Q: What does harmonic transition-state theory on r2SCAN+rVV10//rev-vdW-DF2 give for the reaction Rh(C2H4)2(Cp)* → Rh(cyclo[CCHCHCHCH])(C2H4)2* + H* on Rh(211) precovered with 15.7 H per nm² (1.78 nm² cell) (remark: the same calculation in rev-vdW-DF2 missed its lab check on clean surfaces' barriers; any barrier to entering the layer is left out; the slab's lower magnetic state isn't used; may be too fast, as any rise to the separated fragments isn't counted)?
A: The log10(sr) at 300 °C, with sr the reactive sticking coefficient without blocking by the layer is 0.0.

Q: What does LAK ΔSCF on r2SCAN geometries give for an O atom (of a hydroxyl; neighbours Ga at 2.05 Å (which has 5 O), Ga at 2.10 Å (5 O), Zn at 2.18 Å (4 O); H at 0.966 Å; 0.97 Å from the defect) at interstitial H (charge -1; as a hydroxyl; nearest metals Ga at 2.5 Å, Ga at 2.6 Å, Zn at 2.6 Å, Ga at 2.8 Å and Zn at 2.9 Å) in amorphous InGaZnO4 (cooled at 270 K/ps) (remark: a learned potential made the glass; it may ionize in a larger cell; metals trap two of the electrons, and in HSE06 such forms are almost never as stable as charge +1; without the cell's charged background, about 0.2 eV higher per unit of positive charge)?
A: The O 1s BE shift vs. mean O BE of the defect-free film is 1.98 eV.

Task: estimate the r²SCAN result for the Rh_Si defect in 4H-silicon carbide (on the hexagonal site of Si, net spin 1 μB at charge 0 and 2 μB at charge -1) (remark: this method missed its lab check).
Answer: (0/1-) defect level above the top of the valence band 1.83 eV and (0/1-) defect level below the bottom of the conduction band 0.78 eV

Q: What does scalar-relativistic CCSD(T) give for an isolated pair of neutral Rb and Ta atoms (lowest electronic state found, relative to the separate atoms) (remark: not checked against measurements; lacks spin-orbit coupling, which matters here)?
A: The pair interaction energy at an interatomic distance of 1.1 Å is 146.4 eV, the pair interaction energy at an interatomic distance of 1.2 Å is 97.01 eV, the pair interaction energy at an interatomic distance of 1.3 Å is 65.39 eV, the pair interaction energy at an interatomic distance of 1.4 Å is 44.07 eV, the pair interaction energy at an interatomic distance of 1.5 Å is 29.88 eV and the pair interaction energy at an interatomic distance of 1.6 Å is 20.30 eV.